DFT results

ordered Hf0.5Zr0.5O2 (space group No. 7), Al replacing Hf next to F replacing O, polar orthorhombic phase, Hf and Zr in alternate (001) planes, charge -1, spin 1/2, on the O site with 2 Hf and 1 Zr at a mean 2.11 Å, about C1 symmetry, nucleus: O with 2 Hf at 2.03 to 2.16 Å and 1 Zr at 2.12 Å, 3.51 Å from the atom with the most spin
functional: r2SCAN on HSE06 geometries
remark: in a test radical the isotropic part was over 25% off the all-electron value
isotropic ¹⁷O hyperfine coupling a: -22.6 MHz
axial ¹⁷O hyperfine coupling b (A∥ = a + 2b): -3.46 MHz

monoclinic hafnium oxide (space group No. 14), Lu replacing Hf next to Sn replacing Hf, charge 0, spin 1/2, about C1 symmetry, nucleus: O with 1 Sn at 2.01 Å, 1 Hf at 2.10 Å, 1 O at 2.24 Å and 1 Lu at 2.39 Å, 2.24 Å from the atom with the most spin
functional: HSE06 hybrid DFT
isotropic ¹⁷O hyperfine coupling a: -41.5 MHz
axial ¹⁷O hyperfine coupling b (A∥ = a + 2b): -61.3 MHz
quadrupole coupling eQVzz/h of ¹⁷O: 6.87 MHz
field-gradient asymmetry η: 0.83
net spin on the atom (in its Voronoi cell): 0.378 electrons
net s spin on the atom (in its PAW sphere): 0.008 electrons